According to DFT (PBEsol), palladium monogermanide in Cmcm (on the lattice of PdSb) has a density of states within about 0.2 eV of the Fermi energy of 0.629 states/eV per atom, a Fermi-surface average of vF of 6.217 10⁵ m/s, a Voigt–Reuss–Hill shear modulus of 21.49 GPa, an E_VRH of 55.15 GPa, a Poisson's ratio from the Hill-averaged bulk and shear moduli of 0.283 and a longitudinal sound speed in the polycrystalline material of 3.103 km/s.
At the mBEEF level, Ag2Pt2Ga in Immm (on the lattice of Mg2Pt2Ga) shows a density of states within about 0.2 eV of the Fermi energy of 0.240 states/eV per atom.
According to hybrid DFT (HSE06), ScPt2Sn in Cmcm (on the lattice of ScPt2Ge) has a density of states within about 0.2 eV of the Fermi energy of 0.183 states/eV per atom.
According to OFR2, Ta2SiSeTe in P3m1 (+2% uniaxial strain along [1-100]) has a density of states within about 0.2 eV of the Fermi energy of 0.283 states/eV per atom.
According to r2SCAN+rVV10, Ba6MgPbO2 in Fm-3m (+2% biaxial strain in the (001) plane) has a density of states within about 0.2 eV of the Fermi energy of 0.865 states/eV per atom, a strain energy of 4.185 meV atom⁻¹ and an avg. in-plane stress (+ = tension) of 0.965 GPa.
At the LAK level, Sc2TiC2 in C2/m shows a density of states within about 0.2 eV of the Fermi energy of 0.236 states/eV per atom.
At the DFT (PBEsol) level, InGaPSb in Pmmm shows a density of states within about 0.2 eV of the Fermi energy of 0.484 states/eV per atom and a Fermi-surface average of vF of 8.527 10⁵ m/s.
According to DFT (r2SCAN), Ir4CoAl5 in P4/mmm (+2.4% biaxial strain in the (001) plane, other dimensions held) has a density of states within about 0.2 eV of the Fermi energy of 0.185 states/eV per atom, a spin polarization near the Fermi level of 25.45 %, a largest single-site spin moment (m_max) of 0.848 Bohr magnetons and an avg. in-plane stress (+ = tension) of 11.87 GPa.
According to DFT (PBEsol), Hf2Zr4CoSn2 in Amm2 has a density of states within about 0.2 eV of the Fermi energy of 1.004 states/eV per atom, a Voigt–Reuss–Hill shear modulus of 57.07 GPa, an E_VRH of 148.1 GPa, a Poisson's ratio from the Hill-averaged bulk and shear moduli of 0.298, a longitudinal sound speed in the polycrystalline material of 4.651 km/s and a polycrystalline shear wave velocity of 2.496 km/s.
According to AM05, Mo2Al3 in I4/mmm has a density of states within about 0.2 eV of the Fermi energy of 0.516 states/eV per atom.
At the N12 level, PdAu2In4 in R-3m shows a density of states within about 0.2 eV of the Fermi energy of 0.382 states/eV per atom.
At the DFT-LDA level, TiMoTaC3 in P3m1 (at 8 GPa) shows a density of states within about 0.2 eV of the Fermi energy of 0.392 states/eV per atom.
At the TASK level, Ge2Sn3C3 in Pm (-0.75% uniaxial strain along [100]) shows a density of states within about 0.2 eV of the Fermi energy of 0.029 states/eV per atom.
According to vdW-DF-cx, Hf2TiW3C2 in P3m1 (+1.5% biaxial strain in the (0001) plane) has a density of states within about 0.2 eV of the Fermi energy of 0.977 states/eV per atom.
According to BLYP, CuAg2In2 in P-3m1 has a density of states within about 0.2 eV of the Fermi energy of 0.246 states/eV per atom.
According to DFT (r2SCAN), Zr2GaB in R-3m (-1% biaxial strain in the (11-20) plane) has a density of states within about 0.2 eV of the Fermi energy of 0.415 states/eV per atom, a Fermi-surface average of vF of 5.224 10⁵ m/s, a strain energy of 2.565 meV atom⁻¹ and an avg. in-plane stress (+ = tension) of -2.255 GPa.